| formula | space group | method | wavelength of the dip in R(λ) [nm] | reflectance at the local minimum of the reflection spectrum [%] |
|---|---|---|---|---|
| intermetallic Nb2FeCo9 | P4/mmm | r2SCAN meta-GGA | 390 | 61 |
| intermetallic CaLaIr2Ga | Imm2 | r2SCAN meta-GGA | 450 | 42 |
| zirconium tantalum antimonide ZrTaSb | I4/mmm | r2SCAN meta-GGA | 720 | 51 |
| intermetallic LaRh4Bi | F-43m | r2SCAN meta-GGA | 400 | 48 |
| CaY2CBi | P4/mmm | r2SCAN meta-GGA | 560 | 30 |
| intermetallic Sc4RhPt2 | R-3m | r2SCAN meta-GGA | 420 | 30 |
| intermetallic SrCaPd4Sn2 | P-6m2 | r2SCAN meta-GGA | 440 | 31 |
| magnesium silicide Mg3Si2 | P4/mbm | r2SCAN meta-GGA | 610 | 50 |
| intermetallic Sc2PdCuIn4 | Amm2 | r2SCAN meta-GGA | 460 | 48 |
| intermetallic TiPdPtCu | F-43m | r2SCAN meta-GGA | 410 | 48 |
| Ba3Pd3Al | Cmcm | r2SCAN meta-GGA | 400 | 38 |
| In3AuAgIrY3 | P-6 | r2SCAN meta-GGA | 440 | 47 |